Simulation summary

lead phosphide (PbP) (R3m, rhombohedral) was studied in DFT-r2SCAN, where its DOS within ~0.2 eV of E_F equals 0.201 states/eV per atom and its mean Fermi velocity ⟨v_F⟩ equals 5.756 10⁵ m/s.
Zr3AgAl3Si2 (P-62m) was studied in DFT-r2SCAN, where its DOS within ~0.2 eV of E_F equals 0.592 states/eV per atom.
yttrium titanium niobium germanide (Y2TiNbGe2) (P-4m2, tetragonal) was studied in DFT (LDA), where its DOS within ~0.2 eV of E_F equals 0.966 states/eV per atom and its maximum site-projected spin moment equals 0.000 μB.
MgIn2 (P-62m) was studied in r²SCAN+SOC (remark: doubtful), where its DOS within ~0.2 eV of E_F equals 0.454 states/eV per atom.
Within DFT-PBEsol, yttrium tantalum arsenide (YTaAs) (I4/mmm, tetragonal) is found to have a DOS within ~0.2 eV of E_F of 0.629 states/eV per atom, a Voigt–Reuss–Hill shear modulus of 67.05 GPa, a VRH Young's modulus of 170.9 GPa, a C11 of 184.7 GPa, a C12 of 135.6 GPa and a C13 of 66.85 GPa.
Within DFT-HSE06, GeSn4C (Cm) (at 3 GPa) is found to have a DOS within ~0.2 eV of E_F of 0.095 states/eV per atom.
intermetallic Cu5Ag (P-6m2, hexagonal) was studied in vdW-DF (remark: doubtful), where its DOS within ~0.2 eV of E_F equals 0.315 states/eV per atom.
Within OFR2, intermetallic HfRhCo4 (F-43m, cubic) is found to have a DOS within ~0.2 eV of E_F of 1.145 states/eV per atom, a spin polarization near E_F of -68.25 % and a maximum site-projected spin moment of 1.590 μB.
iridium palladium oxide (IrPdO4) (Cmmm, orthorhombic) was studied in DFT-HSE06, where its DOS within ~0.2 eV of E_F equals 0.117 states/eV per atom, its spin polarization near E_F equals -22.47 %, its Voigt–Reuss–Hill shear modulus equals 98.42 GPa, its VRH Young's modulus equals 262.7 GPa, its maximum site-projected spin moment equals 0.588 μB and its Hill-averaged Poisson ratio equals 0.335.
intermetallic FeRhCu4 (Amm2, orthorhombic) was studied in DFT-HSE06, where its DOS within ~0.2 eV of E_F equals 0.326 states/eV per atom, its spin polarization near E_F equals -10.82 % and its maximum site-projected spin moment equals 3.446 μB.
Within r²SCAN+SOC, cadmium thallium fluoride (CdTlF6) (R-3, rhombohedral) is found to have a DOS within ~0.2 eV of E_F of 0.439 states/eV per atom.
Within DFT-PBEsol, L12 PtPd3 (Pm-3m, cubic) (-3% biaxial strain in (001), no Poisson relaxation) is found to have a DOS within ~0.2 eV of E_F of 1.700 states/eV per atom, an energy difference ΔE with respect to the unstrained lattice of 43.36 meV atom⁻¹ and an avg. in-plane stress (+ = tension) of -17.48 GPa.